{"formula": "a single Hf adatom at a close-packed step of fcc Co(100)", "xc": "transition-state theory on RPBE", "remark": "the same calculation in r2SCAN+rVV10 missed its lab check on barriers; the adatom is metastable, as it's lower once it enters or rearranges the surface; the prefactor is assumed, and may be tenfold off", "rate per path of descending the step by exchange (25 °C) [s⁻¹]": 2600, "rate per path of descending the step by exchange (100 °C) [s⁻¹]": 150000, "rate per path of descending the step by exchange (250 °C) [s⁻¹]": 1.5e+07, "rate per path of descending the step by exchange (400 °C) [s⁻¹]": 1.9e+08}
{"formula": "amorphous In-Ga-Zn-O (In:Ga:Zn = 4:1:1)", "case": "In atom (with a share of the trapped electrons; neighbours O at 2.17, 2.20, 2.23 and 2.37 Å; nearest metal In at 2.81 Å; 2.63 Å from the defect) at interstitial H (charge -1; as a hydroxyl; nearest metals In at 2.6 Å, In at 2.6 Å, In at 2.7 Å, Ga at 3.1 Å and In at 3.1 Å)", "xc": "LAK ΔSCF on r²SCAN geometries", "remark": "not checked against measurements; a learned potential made the glass; metals trap two of the electrons, and in HSE06 such forms are almost never as stable as charge +1; includes a lasting rearrangement of the glass; without the cell's charged background, about 0.2 eV higher per unit of positive charge", "core-level In 3d binding-energy shift (relative to its element's mean in the defect-free film) [eV]": 0.41}
{"formula": "amorphous Zn2SiO4", "case": "reaction Zn-O + H2 → Zn-H + H-O of one molecule with one Zn-O bond, at one 1.94 Å bond picked as typical, with the attacked Zn bonded to 4 O, and the leaving O to 1 Si and 2 Zn at angles of 101° and 134° to the bond", "xc": "r²SCAN on r²SCAN+rVV10 geometries", "remark": "the same calculation in r2SCAN+rVV10 missed its lab check on reaction energies; a learned potential made the glass; other bonds change too; the search is unsure in glasses with a metal; reducing the cations instead may be far more favourable", "reaction energy (from the free gas and the empty glass, negative if favourable) [eV]": 1.51}
{"formula": "amorphous indium gallium oxide with an atomic In:Ga ratio of 1:1", "case": "O atom (bonded to 2 In and 2 Ga; 3.81 Å from the defect) at interstitial H (charge -1; as H on metal; nearest metals Ga at 1.6 Å, In at 2.0 Å, Ga at 2.7 Å, In at 2.7 Å and Ga at 3.3 Å)", "xc": "r2SCAN", "remark": "such values missed their lab check; a learned potential made the glass; usually not the lowest form at this charge", "quadrupole coupling C_Q of ¹⁷O [MHz]": 3.62, "field-gradient asymmetry η": 0.51}
{"formula": "monoclinic HfO2", "sg": "P2_1/c", "case": "pair made of an aluminum-for-hafnium substitution and a vacancy on the oxygen sublattice, O site with 4 Hf ligands, mean bond length 2.20 Å, net spin moment 1 μB when the charge is 0 and 0 μB when it is -1, metastable geometry at charge 0", "xc": "HISS", "mass-weighted displacement ΔQ between the charge states (0/-1) [amu^½ Å]": 2.81, "largest displacement of an atom between the charge states (0/-1) [Å]": 0.11}
{"formula": "the aqueous cleavage of the Si-Si bond of Si(SiH3)F2-SiH3 (a cluster model of silicon) by HF2⁻", "case": "2 further explicit waters, etchant at 1 mol/L, associative path", "xc": "ωB97M-V/C-PCM//B3LYP-D4", "remark": "this method missed its lab check; in ωB97M-V/SMD it lies below a neighboring minimum, so is no barrier from that side", "Gibbs energy of the first transition state relative to the separated reactants (Si-F forms, 25 °C) [kJ/mol]": 14.7, "Gibbs energy of the third transition state relative to the separated reactants (Si-O forms and 3 H transfers, 25 °C) [kJ/mol]": 46.6}
{"formula": "perovskite (BaZrO3)_8 cell with Bi occupying 1 and Li occupying 1 of the Ba positions", "case": "lowest-energy configuration found, zero stress, space group P4mm, pseudocubic axes with a ≤ b ≤ c", "xc": "LDA", "remark": "the same calculation in r2SCAN+rVV10 missed its lab check; the cell is polar, so this may be a frozen ferroelectric's response", "soft-mode frequency along a [cm-1]": 112, "soft-mode frequency along b [cm-1]": 112, "soft-mode frequency along c [cm-1]": 78, "soft-mode share of the ionic permittivity along a": 0.17, "soft-mode share of the ionic permittivity along b": 0.17, "soft-mode share of the ionic permittivity along c": 0.14}
{"formula": "zincblende SiGe", "case": "technetium-for-silicon substitution, an ordered alloy, charge 0, spin 1/2, about D2d symmetry, nucleus: Tc with 4 Ge at 2.42 to 2.43 Å, part of the defect and with the most spin", "xc": "HSE06", "net spin on the atom (in its Voronoi cell) [electrons]": 1.082, "net s spin on the atom (in its PAW sphere) [electrons]": 0.007, "net p spin on the atom (in its PAW sphere) [electrons]": -0.004, "net d spin on the atom (in its PAW sphere) [electrons]": 0.891}
{"formula": "Al1 F3", "case": "recoil event initiated on the aluminum sublattice, α-AlF3 structure, struck atom bonded to 6 F, 176-atom cell, T = 0 K, recoil along [1 -0.14 -0.86 -0.18] (four-index hexagonal axes), 22° off the nearest bond vector, passing 0.5 Å from the F atom 4.1 Å ahead, one 56.3 eV recoil run", "xc": "PBEsol on r²SCAN geometries", "remark": "not checked against measurements", "energy stored in the relaxed damage [eV]": 5.31}
{"formula": "Ge-doped Σ13 (31-40)[0001] symmetric tilt grain boundary in hcp Ru", "case": "area per solute atom of 0.83 nm²", "xc": "RPBE", "remark": "the same calculation in r2SCAN missed its lab check", "segregation energy from a substitutional site in bulk Ru (negative if bound) (most stable site) [eV]": -1.19}
{"formula": "Ti", "sg": "P6_3/mmc", "case": "S bound to a monovacancy, S coordinated by 10 Ti, vacancy formation energy included, S from H2S releasing H2", "xc": "r²SCAN+rVV10 on rescaled r²SCAN geometries", "remark": "not checked against measurements", "solution energy (without zero-point energy) [eV]": -1.20, "solution energy (with zero-point energy from r2SCAN) [eV]": -1.29}
{"formula": "gas-phase dissociative electron attachment e⁻ + Zr(OMe)4(PH3) → Zr(OMe)3(PH3) + OCH3⁻", "xc": "ωB97M-V//ωB97X-D3(BJ)", "remark": "not checked against measurements", "thermochemical threshold energy at 0 K [eV]": 3.30}
{"formula": "bond-breaking step RhH(PF3)4* → Rh(PF3)4* + hydrogen adatom on rhodium (111) with a preadsorbed NH density of 5.7 nm⁻²", "case": "surface cell area 1.57 nm²", "xc": "RPBE//rev-vdW-DF2", "remark": "any barrier to entering the layer is left out", "energy of the transition state relative to the gas-phase reactant [eV]": 2.10}
{"formula": "vacancy-compensated Ga-doped ZrO2 (monoclinic, P21/c) with 12.5% Ga on cation sites and 3.12% vacancies on O sites", "case": "film constrained in plane to the (111) net of the polar phase, biaxially strained by +2%, own lowest-energy orientation, alloy modeled by one Zr28Ga4O62 SQS", "xc": "HSE06 on r²SCAN+rVV10 geometries", "remark": "not checked against measurements; the polar phase is strongly distorted", "energy relative to the polar Pca21 film [meV per formula unit]": 14.9}
{"formula": "polar orthorhombic Hf0.5Zr0.5O2 (space group Pca2_1) with 6.25% of the cations replaced by Sc and 3.12% of the anions replaced by H", "case": "zero external stress, random alloy modelled by one Hf15Zr15Sc2O62H2 SQS", "xc": "LDA", "remark": "not checked against measurements", "Hill bulk modulus [GPa]": 227, "Hill shear modulus [GPa]": 111}
{"formula": "4H-SiC", "case": "pair made of a boron-for-carbon substitution and a magnesium-for-silicon substitution, global-minimum configuration found for each charge state", "xc": "DD-r²SCAN", "remark": "the pair may not be bound; not checked against measurements", "lowest principal value of the elastic dipole (positive if it expands the crystal) (charge -3, Fermi level at the valence band top) [eV]": 18.0, "middle principal value of the elastic dipole (positive if it expands the crystal) (charge -3, Fermi level at the valence band top) [eV]": 18.0, "highest principal value of the elastic dipole (positive if it expands the crystal) (charge -3, Fermi level at the valence band top) [eV]": 22.8}
{"formula": "amorphous In-Ga-Zn oxide (In:Ga:Zn = 3:1:1)", "case": "In atom (bonded to 5 O; 3.04 Å from the defect) at interstitial H (charge +1; as a hydroxyl; nearest metals In at 2.6 Å, Ga at 2.7 Å, In at 2.7 Å, In at 2.8 Å and In at 2.8 Å)", "xc": "HSE06 on r²SCAN geometries", "remark": "such values missed their lab check, which had only other elements; a learned potential made the glass", "quadrupole coupling C_Q of ¹¹⁵In [MHz]": 180}
{"formula": "alpha-Al2O3", "sg": "R-3c", "case": "Ca on Al's site next to a vacancy of Al, charge -3, spin 1/2, about C1 symmetry, nucleus: Al with 6 O at 1.83 to 1.98 Å, 1.83 Å from the atom with the most spin", "xc": "PBEsol on HSE06 geometries", "remark": "the isotropic part lacks core polarization", "isotropic ²⁷Al hyperfine coupling a [MHz]": -19.4, "axial ²⁷Al hyperfine coupling b (A∥ = a + 2b) [MHz]": 0.64}
{"formula": "amorphous In-Ga-Zn oxide (In:Ga:Zn = 2:1:3)", "case": "O atom (bonded to 1 In, 1 Ga and 2 Zn; 2.81 Å from the defect) at an O vacancy (charge +2; the missing O was bonded to 2 In and 1 Zn; nearest metals In at 2.3 Å, In at 2.5 Å, Zn at 2.8 Å, Ga at 2.9 Å and Ga at 3.0 Å)", "xc": "r2SCAN", "remark": "not checked against measurements; a learned potential made the glass; without the cell's charged background, about 0.2 eV higher per unit of positive charge; with the core hole its sign may differ", "initial-state O 1s binding-energy shift (relative to its element's mean in the defect-free film) [eV]": -0.39, "initial-state O 1s binding-energy shift (relative to the same atom without the defect) [eV]": 0.06}
{"formula": "cubic Y2O3", "sg": "Ia-3", "case": "pair made of a nitrogen-for-oxygen substitution and a nitrogen-for-oxygen substitution, charge +3, spin 1/2, about C1 symmetry, nucleus: Y with 4 O at 2.15 to 2.19 Å and 2 N at 2.42 Å, 2.42 Å from the atom with the most spin", "xc": "r²SCAN on HSE06 geometries", "remark": "the isotropic part lacks core polarization", "isotropic ⁸⁹Y hyperfine coupling a [MHz]": 8.84, "axial ⁸⁹Y hyperfine coupling b (A∥ = a + 2b) [MHz]": -4.70}
{"formula": "diamond (C)", "case": "pair made of nitrogen at a substitutional site and sulfur at a substitutional site, global-minimum configuration found for each charge state", "xc": "HSE06", "relaxation volume (charge +2, Fermi level at the valence band top) [Å³]": 8.6, "relaxation volume (charge +2, Fermi level at the conduction band bottom) [Å³]": 10.3, "slope of the formation energy with tensile biaxial strain in the (001) plane (charge +2, Fermi level at the valence band top) [meV/%]": -445, "slope of the formation energy with tensile strain under uniaxial stress along [110] (charge +2, Fermi level at the valence band top, minimum over orientations) [meV/%]": -282, "slope of the formation energy with tensile strain under uniaxial stress along [110] (charge +2, Fermi level at the valence band top, maximum over orientations) [meV/%]": -160}
{"formula": "rocksalt Al0.75Sc0.25N co-doped with 2.08% Be on the cation sublattice and 2.08% O on the anion sublattice", "case": "zero external stress, random alloy modelled by one Al35Sc12BeN47O SQS", "xc": "r²SCAN+rVV10", "remark": "not checked against measurements", "lattice constant a [Å]": 4.169}
{"formula": "nitrided SiO2 film on the polar 4H-SiC surfaces", "case": "Si atom (bonded to 2 N at 1.78 to 1.82 Å and 2 C at 1.92 to 1.95 Å; 2.5 Å from the defect's centre; 1.3 Å into the 4H-SiC from the interface at the C face (000-1) of 4H-SiC) at an O vacancy (charge 0; 0.6 Å into the amorphous SiO2 from the interface at the C face (000-1) of 4H-SiC) in a stack", "xc": "PBEsol ΔSCF on HSE06 geometries", "remark": "atoms' shifts narrowly missed their lab check; one small model of the interface; a lower structure may be missing; the frozen core made Si's shifts 12% too large in test molecules", "core-level Si 2p binding-energy shift (relative to the mean line inside the 4H-SiC without the defect) [eV]": 1.22, "initial-state part of the Si 2p shift (relative to the mean line inside the 4H-SiC without the defect) [eV]": 1.02, "final-state (screening) part of the Si 2p shift (relative to the mean line inside the 4H-SiC without the defect) [eV]": 0.20}
{"formula": "amorphous gallium zinc oxide with an atomic Ga:Zn ratio of 2:1", "case": "O atom (bonded to 2 Ga and 1 Zn at 1.82 to 1.93 Å), melt-quench model no. 8, without defects", "xc": "HSE06 on r²SCAN geometries", "remark": "such values missed their lab check; a learned potential made the glass", "quadrupole coupling C_Q of ¹⁷O [MHz]": 4.16}